Simulation summary

Cl_S in orthorhombic Hg3SSeTe (Imm2, No. 44) (1 in 5) was studied in vdW-DF-C09, where its calculated energy of the lowest unoccupied state relative to the highest occupied state equals 0.000 eV. cubic TaTcIrAl (F-43m, No. 216) was studied in AM05, where its density of electronic states g(E) within roughly 0.4 eV on either side of the Fermi level equals 0.087 states/eV per atom. orthorhombic BeZn4Se3Te2(100) surface (Imm2, No. 44) (8.1 Å film) was studied in HSE06 hybrid DFT, where its electron affinity (EA) equals 3.2 eV. Cr_Mn in hexagonal TaMnB4 (P6/mmm, No. 191) (1 in 8) was studied in HSE06 hybrid DFT, where its density of electronic states g(E) within roughly 0.4 eV on either side of the Fermi level equals 0.185 states/eV per atom, its spin polarisation of the electronic states near the Fermi level equals 3.88 %, its net spin magnetic moment per cell equals 0.304 Bohr magnetons and its maximum local spin moment equals 3.238 Bohr magnetons.